DFT results

Within DFT-PBEsol, Ag2 S2 Se1 Sr2 (space group C2/m) (remark: doubtful) is found to have a direction-averaged hole mass m_h (harmonic mean) of 0.761 m_e.
C2 Hf1 Nb2 (space group Immm) was studied in DFT (r2SCAN), where its density equals 9.283 g/cm³, its nearest-neighbor distance averaged over all atoms equals 2.206 Å, its lattice parameter a equals 3.223 Å, its b lattice parameter equals 4.367 Å, its c lattice constant equals 9.870 Å and its ⟨d_NN⟩ (Hf site, 4-fold coordination) equals 2.294 Å.
Within rev-vdW-DF2, Hf1 Sc2 Zn1 (space group P4/mmm) is found to have a DOS within ~0.2 eV of E_F of 1.061 states/eV per atom and a mean Fermi velocity ⟨v_F⟩ of 2.123 10⁵ m/s.
Cu2 Ni3 W1 (space group P4/mmm) (cell parameters taken from WNi3Zn2) was studied in DFT-PBEsol, where its DOS within ~0.2 eV of E_F equals 0.850 states/eV per atom, its orientationally averaged unscreened plasma frequency equals 4.763 eV, its intraband plasma frequency ω_p (E ∥ ab) equals 4.917 eV, its Drude ħω_p (c-axis component) equals 4.441 eV, its ⟨ρλ⟩ (orientational average) equals 8.868 10⁻¹⁶ Ω m² and its (ρλ)_ab equals 8.446 10⁻¹⁶ Ω m².
Within DFT (r2SCAN), Nb3Ru (space group Fm-3m) (at 15 GPa) is found to have a lattice parameter a of 6.301 Å, a density of 10.08 g/cm³, a nearest-neighbor distance averaged over all atoms of 2.729 Å, a shortest Nb nearest-neighbour distance of 2.729 Å, a maximum first-shell bond length around niobium of 2.729 Å and a relative volume variation of -5.947 %.
Ag1 Ga1 Zr1 (space group P-6m2) was studied in DFT (r2SCAN), where its (ρλ)_ab equals 20.76 10⁻¹⁶ Ω m² and its ρ_0 × λ (∥ c) equals 9.051 10⁻¹⁶ Ω m².
ordered In0.5Al0.5Se (space group I4/mcm) was studied in SCAN+rVV10, where its DOS within ~0.4 eV of E_F equals 0.111 states/eV per atom.
Within hybrid DFT (HSE06), Pd2Au (space group Immm) is found to have a theoretical energy band gap of 0.00 eV.
Within DFT-PBEsol, Ca1 Pd2 Sn1 (space group R-3m) (+4.5% [1-100] uniaxial strain) is found to have an average volume per atom of 20.4 Å³/atom.
Au1 Ge2 Mg1 Sr1 (space group I-4m2) was studied in hybrid DFT (HSE06), where its average volume per atom equals 21.8 Å³/atom.
Al1 Mg6 Zn1 (space group Pm-3) was studied in DFT (r2SCAN), where its formation energy from the elements equals 0.02 eV per atom.
Al1 Te1 (space group R-3m) ((0001) biaxial strain, ε = -1.5%) was studied in mTASK, where its theoretical energy band gap equals 2.18 eV.
Ge1 Hf1 S6 Zr1 (space group P3m1) was studied in MVS, where its theoretical direct band gap equals 1.865 eV.
Within DFT-PBEsol, MgHgZn2Se4 (space group R3m) is found to have a lowest optical-branch frequency at the BZ center (negative for an imaginary mode) of 24.84 cm⁻¹, a directionally averaged lattice thermal conductivity κ_L at room temperature of 1.813 W/(m K), a κ_L perpendicular to c at room temperature of 2.484 W/(m K) and a mean κ_lat of the monoisotopic crystal at room temperature of 1.859 W/(m K).
Within PET-OMat-S (machine-learned potential), Mg2Cd2S3Se (space group P3m1) (remark: without LO-TO splitting) is found to have a top zone-centre optical mode of 352 cm⁻¹.
Pb5 Sn1 Te6 (space group P-31m) was studied in PET-OMat-S (machine-learned potential), where its formation energy from the elements equals -0.36 eV per atom.